monoclinic KGaSe2 (C2/c, monoclinic) (+2.4% biaxial strain parallel to (001)) was studied in r2SCANh, where its theoretical band-gap energy equals 3.53 eV.
Within GW (G₀W₀@r2SCAN), tetragonal ordered Ge0.5Si0.5O2 (I41md, tetragonal) (uniaxial strain ε = -2% along [110]) is found to have a theoretical band-gap energy of 6.20 eV.
Sr2Ge3Al5 (P-4m2) was studied in hybrid DFT (HSE06), where its theoretical band-gap energy equals 0.00 eV.
tetragonal LaSnP2 (P4/mmm, tetragonal) was studied in hybrid DFT (HSE06), where its theoretical band-gap energy equals 0.00 eV.
rhombohedral Be3CdZn3Se7 (R3m, rhombohedral) (same cell size and shape as Be3CdZn3S7) was studied in HISS, where its theoretical band-gap energy equals 2.67 eV.
Within r2SCAN+D4, tetragonal Au2HgSiS4 (I-42m, tetragonal) (remark: doubtful: the gap is so narrow that the bands may be crossed or inverted) is found to have a theoretical band-gap energy of 0.04 eV.
orthorhombic ordered Mg0.5Hg0.5Se (Pmn21, orthorhombic) was studied in DFT (PBEsol), where its theoretical band-gap energy equals 0.44 eV.
Within DFT (PBEsol), HfNb5Pd2 (Immm) (+2% biaxial strain in the (100) plane, other dimensions held) is found to have a theoretical band-gap energy of 0.00 eV.
Within rev-vdW-DF2, monoclinic AlBN2 (Pm, monoclinic) (+3.6% biaxial strain parallel to (100)) is found to have a theoretical band-gap energy of 1.61 eV.
Within DFT-LDA, tetragonal CsKH2I4 (I422, tetragonal) (at p = 0.5 GPa) is found to have a theoretical band-gap energy of 3.83 eV.
Within hybrid DFT (HSE06), triclinic MgGaAlSeS2Te (P1, triclinic) (-1.6% biaxial strain parallel to (001)) is found to have a theoretical band-gap energy of 2.94 eV.
Ba4SeTe3 (Pmmm) (at 6 GPa) was studied in DFT-LDA, where its theoretical band-gap energy equals 0.98 eV.